Computed values

Q: What does LDA give for Sb substituting for Pb (site 3 of 3) in Pb6SeTe5 (P-3m1) (1 in 18) (remark: doubtful)?
A: The net magnetic moment of the simulation cell (spin only) is 0.324 μ_B and the largest on-site spin moment is 0.073 μ_B.

Task: estimate the PBE result for the (100) orthorhombic Al1 Ga4 P5 surface (Imm2) (5.8 Å thick film).
Answer: mean NN distance 2.359 Å, film thickness measured between the outermost atomic centers 4.318 Å and shortest nearest-neighbor distance 2.338 Å

Q: What does PBEsol give for the (110) surface of MnNi4 (I4/mmm) (6.9 Å film) (remark: doubtful)?
A: The specific surface energy is 2.81 J/m².

Task: estimate the PET-OMat-S (machine-learned potential) result for orthorhombic Ga1 In2 P3 (Cmc2_1).
Answer: average volume per atom 24.4 A^3/atom

Task: estimate the r2SCAN result for the (11-20) rhombohedral C2 Si1 W1 surface (R3m) (9.3 Å thick film).
Answer: WF 4.66 eV

Task: estimate the PET-OMAD-S (machine-learned potential) result for rhombohedral Al3 As1 Ga1 Sb3 (R3m).
Answer: K0 54 GPa

Task: estimate the PBE result for a neutral In-on-As antisite in InGaPAs (R3m) (under -0.75% of biaxial strain in the (0001) plane (on the ordered crystal's own axes), 28-atom cell, from the pure elements).
Answer: ΔEf 2.42 eV

Task: estimate the LDA+U result for a substitutional Zn impurity at the Li site (ZnLi) in cubic dilithium sulfide (1 out of 32).
Answer: calculated maximum bandgap in the neighbourhood of the Fermi energy 2.874 eV and calculated occupied-unoccupied gap 0.075 eV